Simulation summary

Formula	Space group	System	Functional	Static permittivity, as AMSET was given it	Polar phonon's effective energy [meV]
wurtzite-stannite Cu$_2$MgSnS$_4$	-	temperature: 300, bands: hse06, carriers: holes, doping: 19	phonons at Γ and the response to a field (r2SCAN)	9.7	38
ordered Mg$_{0.4}$Zn$_{0.6}$Se$_{0.2}$S$_{0.8}$	I-4m2	-	phonons at Γ and the response to a field (r2SCAN)	7.8	42